## amorphous HfO<sub>2</sub> with an unpassivated surface, ligand transfer O* + CF4 → O-CF3* + F*, which hands F to a top Hf atom (originally bonded to 5 O), 1.19 nm² surface cell
transition-state theory on RPBE//r2SCAN+rVV10 results
remark: not checked against measurements; a lower path may exist; one patch of a glass that a learned potential made
log10 of the rate of crossing the barrier in s⁻¹ (from the gas at 1 Torr, per free site, 150 °C): -21.1
log10 of the rate of crossing the barrier in s⁻¹ (from the gas at 1 Torr, per free site, 250 °C): -16.6
log10 of the rate of crossing the barrier in s⁻¹ (from the gas at 1 Torr, per free site, 350 °C): -13.6

## *NH<sub>3</sub> → *NH<sub>2</sub> + *H on N(CH<sub>3</sub>)<sub>2</sub>*-precovered Mo(321), 3.6 N(CH<sub>3</sub>)<sub>2</sub>* nm⁻², surface cell area 1.11 nm²
harmonic transition-state theory on r2SCAN+rVV10//rev-vdW-DF2 results
remark: the same calculation in rev-vdW-DF2 missed its lab check on clean surfaces' barriers
log10 of the forward rate constant in s⁻¹ (200 °C): 7.5
log10 of the forward rate constant in s⁻¹ (300 °C): 8.4
log10 of the forward rate constant in s⁻¹ (400 °C): 9.0
log10 of the backward rate constant in s⁻¹ (300 °C, per site at unit coverages): -5.7

## reaction Si<sub>2</sub>Cl<sub>6</sub>* → SiCl<sub>2</sub>SiCl<sub>3</sub>* + Cl* on Si-terminated Mo<sub>3</sub>Si(110) precovered with 3.0 PF<sub>3</sub> per nm², surface cell area 1.35 nm²
r2SCAN+rVV10//rev-vdW-DF2 results
remark: the same calculation in rev-vdW-DF2 missed its lab check on clean surfaces' barriers; the layer rearranges into a higher form than its reference, and a lower one may exist; it binds differently on the clean surface; the clean surface's value is doubtful
energy of the transition state less that on the clean surface, both relative to the gas: 0.42 eV

## gallium phosphide (GaP), cadmium dopant on a gallium site neighboring a cadmium dopant on a gallium site (Cd<sub>Ga</sub>–Cd<sub>Ga</sub>), charge -1, spin 1/2, about C2v symmetry, nucleus: Cd with 4 P at 2.48 to 2.52 Å, part of the defect, 2.52 Å from the atom with the most spin, mean of 2 alike
r2SCAN on HSE06 geometries results
remark: the isotropic part lacks core polarization
isotropic ¹¹¹Cd hyperfine coupling a: 97.4 MHz
axial ¹¹¹Cd hyperfine coupling b (A∥ = a + 2b): -22.7 MHz

## added In atom in a-Y<sub>2</sub>O<sub>3</sub>, defect charge 0, energetically preferred site of each cell, arithmetic mean over cells
HSE06 on r2SCAN geometries results
remark: not checked against measurements; a learned potential made the glass
solution energy (against a free In atom): -0.18 eV

## aluminum arsenide (AlAs), silicon dopant on an aluminum site neighboring a beryllium dopant on an aluminum site (Si<sub>Al</sub>–Be<sub>Al</sub>), net charge 0 e
DFT-r2SCAN results
Bader charge of Al (mean over 2 atoms 5.2 Å from the defect's centre): 1.99 e
Bader charge of Al (one atom 5.9 Å from the defect's centre): 1.98 e
Bader charge of Al (one atom 6.0 Å from the defect's centre): 1.98 e

## HCOOH* → HCOO* + H* on Ir(111) with 2.5 Me-amd per nm², 1.61 nm² cell, Me-amd: N,N'-dimethylacetamidinate
RPBE//rev-vdW-DF2 results
remark: the barrier may be too high, as the path starts above the reactants' lowest state; any barrier to entering the layer is left out
energy of the transition state relative to the gas-phase reactant: 0.50 eV

## amorphous indium gallium oxide with an atomic In:Ga ratio of 2:1, O atom (bonded to 2 In and 1 Ga; to 3 In and 1 Ga without the defect; 3.02 Å from the defect) at an O vacancy holding one H (charge -1; as H on metal; the missing O was bonded to 2 In and 1 Ga; nearest metals In at 1.6 Å, Ga at 1.8 Å, In at 2.2 Å, In at 3.5 Å and In at 3.5 Å)
DFT-r2SCAN results
remark: not checked against measurements; a learned potential made the glass; it may ionize in a larger cell; metals trap two of the electrons, and in HSE06 such forms are almost never as stable as charge +1; without the cell's charged background, about 0.2 eV higher per unit of positive charge; with the core hole its sign may differ
initial-state O 1s binding-energy shift (relative to its element's mean in the defect-free film): 0.23 eV
initial-state O 1s binding-energy shift (relative to the same atom without the defect): -0.34 eV

## Ti at the Σ3 symmetric tilt GB (coherent twin, plane (112), axis [1-10]) in bcc W, areal solute density 1.36 atoms/nm²
DFT-r2SCAN results
remark: this method missed its lab check; the solute's site lies off the boundary plane
segregation energy from its most stable site in bulk W (negative if bound) (most stable site): 0.15 eV

## reaction hfac* + HI* → Hhfac* + I* on Cu(111), Hhfac: hexafluoroacetylacetone (enol), hfac: hexafluoroacetylacetonate
r2SCAN+rVV10//rev-vdW-DF2 results
remark: the same calculation in rev-vdW-DF2 missed its lab check; the path may rise further; only an estimate, as no saddle converged
activation barrier from the separately adsorbed reactants: 0.05 eV

## 4H-silicon carbide, magnesium dopant on a silicon site neighboring a carbon-on-silicon antisite defect (Mg<sub>Si</sub>–C<sub>Si</sub>), at the h site of Si and the k site of Si, spin moment 3 μB in charge state +1 and 2 μB in charge state 0
DFT-r2SCAN results
remark: the spin is unsure; such barriers missed their lab check, and real ones can be far lower
classical capture barrier from the configuration-coordinate curves (hole capture at charge 0): 0.04 eV
Marcus capture barrier (hole capture at charge 0): 0.04 eV

## bare (-111) surface of monoclinic ZrO<sub>2</sub>, band of the Mo-O stretch of O bonded to Mo and two Zr (one mode per cell) at the reacting site after the step MoO2Cl2 → MoO2Cl* + Cl*, cell area 1.3 nm²
DFT-PBEsol results
remark: not checked against measurements; the product may have lower forms
infrared intensity (per cell, field normal to the surface): 37 km/mol

## cubic RuTi (space group Pm-3m), lanthanum dopant on a titanium site (La<sub>Ti</sub>)
DFT-r2SCAN results
Bader charge of La: 0.92 e
magnetic moment of La: 0 μB
relaxation volume: 13.8 Å³
shortest La-Ru distance: 2.77 Å
shortest La-Ti distance: 3.16 Å

## amorphous 3:1:1 indium-gallium-zinc oxide, Zn atom (neighbours O at 1.96, 1.99, 2.04 and 2.43 Å; H at 1.60 Å; nearest metal Ga at 2.91 Å; 1.6 Å from the defect) at an O vacancy holding one H (charge -1; as H on metal; the missing O was bonded to 2 In and 2 Zn; nearest metals Zn at 1.7 Å, Zn at 1.9 Å, In at 2.4 Å, Zn at 2.5 Å and Ga at 3.2 Å)
DFT-r2SCAN results
remark: such values missed their lab check; a learned potential made the glass; it may ionize in a larger cell; metals trap two of the electrons, and in HSE06 such forms are almost never as stable as charge +1; includes a lasting rearrangement of the glass
quadrupole coupling C_Q of ⁶⁷Zn: 18.3 MHz
field-gradient asymmetry η: 0.35

## tetragonal hafnium silicate (HfSiO<sub>4</sub>) (space group I4<sub>1</sub>/amd), silicon-on-hafnium antisite defect neighboring a lanthanum dopant on a hafnium site (Si<sub>Hf</sub>–La<sub>Hf</sub>), charge -1, atom: O with 1 Si at 1.60 Å and 1 Hf at 2.11 Å, 2.7 Å from the defect
DFT-r2SCAN results
Bader charge of O (ground state): -1.48 e
change in the Bader charge of O (from the perfect crystal): 0.00 e

## amorphous gallium zinc oxide with an atomic Ga:Zn ratio of 5:1, O atom (bonded to 3 Ga; to 2 Ga and 1 Zn without the defect; 2.47 Å from the defect) at interstitial H (charge -1; as a hydroxyl; nearest metals Ga at 2.4 Å, Ga at 2.5 Å, Ga at 2.9 Å, Ga at 3.0 Å and Ga at 3.2 Å)
DFT-r2SCAN results
remark: such values missed their lab check; a learned potential made the glass; metals trap two of the electrons; includes a lasting rearrangement of the glass
quadrupole coupling C_Q of ¹⁷O: 5.80 MHz
field-gradient asymmetry η: 0.49

## monoclinic gallium oxide, nitrogen dopant on an oxygen site neighboring a lithium dopant on a gallium site (N<sub>O</sub>–Li<sub>Ga</sub>), charge +3, at a 4-fold site of Ga and a 3-fold site of O, C1 symmetry, local vibrational mode: the 2nd highest of 3, mainly a stretch of O-N
DFT-r2SCAN results
remark: its lab check passed, but had no case like this
isotope shift of the harmonic wavenumber (¹⁵N in place of ¹⁴N at the defect's N): -26.2 cm-1
isotope shift of the harmonic wavenumber (¹⁸O in place of ¹⁶O at an O 1.26 Å from the defect's N): -26.3 cm-1

## the aqueous cleavage of the Ga-N bond of GaCl2(H2O)-NH2 (a cluster model of GaN) by HCl, 3 further explicit waters, etchant at 1 mol/L, its parts already together, a path on which the metal first binds the new group
r2SCAN-D4/SMD//B3LYP-D4 results
remark: this method missed its lab check; the change with temperature is unreliable; the metal has fewer neighbors than in many solids, so may react far more easily than its film; the metal may hold too few waters; ωB97M-V's barriers on metals are below measured ones
log10 of the Eyring rate per bond in s⁻¹ (80 °C, 1 mol/L of preassociated etchant): 6.7

## amorphous 4:1:1 indium-gallium-zinc oxide, O atom (bonded to 4 In; 3.99 Å from the defect) at interstitial H (charge +1; as a hydroxyl; nearest metals Zn at 2.4 Å, Ga at 2.5 Å, In at 2.6 Å, In at 2.8 Å and In at 2.9 Å)
LAK on r2SCAN geometries results
remark: such values missed their lab check; a learned potential made the glass
quadrupole coupling C_Q of ¹⁷O: 1.97 MHz

## HfS<sub>2</sub> (P-3m1) with N replacing 2.08% of the S atoms, i.e. 6.2×10²⁰ N atoms per cm³, neutral impurities arranged periodically in the bulk layered host, at the pure host's r2SCAN+rVV10 lattice constants
r2SCAN+rVV10 results
remark: not checked against measurements
mean linear lattice strain if the cell were freed: -0.409 %
lattice strain along c if the cell were freed: -0.953 %
lattice strain perpendicular to c if the cell were freed: -0.136 %
linear lattice strain per dopant density: -6.58 Å³
computed change in the band gap from the dopants' lattice strain alone: -0.053 eV

## added Ti atom in a-Ni<sub>60</sub>Nb<sub>40</sub>, initially placed in the largest voids and relaxed, averaged over sites
DFT-r2SCAN results
remark: a learned potential made the glass
Bader charge of Ti (at the easiest hop's saddle): 1.18 e
Bader volume of Ti (at the easiest hop's saddle): 10.4 Å³
magnetic moment of Ti (at the easiest hop's saddle): 0 μB
distance from Ti to its nearest atom (at the easiest hop's saddle): 2.28 Å

## a single Sn adatom at a B step (with a triangular microfacet) of Ti(0001)
transition-state theory on RPBE with PBEsol's prefactor results
remark: the same calculation in r2SCAN+rVV10 missed its lab check on barriers; the adatom is metastable, as it's lower once it enters or rearranges the surface; only a scale, as the barrier is under 3 kT
rate per path of hopping on the terrace (250 °C): 1.7e+11 s⁻¹
rate per path of hopping on the terrace (400 °C): 2.9e+11 s⁻¹

## amorphous 1:1:2 indium-gallium-zinc oxide, Zn atom (bonded to 4 O; 3.35 Å from the defect) at interstitial H (charge -1; as a hydroxyl; nearest metals Zn at 2.5 Å, Ga at 2.5 Å, Zn at 2.6 Å, Ga at 2.7 Å and Zn at 2.8 Å)
LAK on r2SCAN geometries results
remark: such values missed their lab check; a learned potential made the glass; metals trap two of the electrons, and in HSE06 such forms are almost never as stable as charge +1; includes a lasting rearrangement of the glass
quadrupole coupling C_Q of ⁶⁷Zn: -20.4 MHz

## hydrogen-covered Si(001) with a (2×1) reconstruction, reaction Si(SiH3)4(g) + H* → Si(SiH3)3* + SiH4(g) (exchange with a surface group; the two bonds swap partners) at a surface Si atom, 2.36 nm² supercell
rev-vdW-DF2//r2SCAN+rVV10 results
remark: not checked against measurements
adsorption energy before reaction (negative if bound): -0.60 eV
reaction energy (from the separated reactants to the separated products): -0.63 eV
reaction energy (from the separated reactants to the adsorbed products, before desorption): -0.66 eV
desorption energy of the gaseous product: 0.04 eV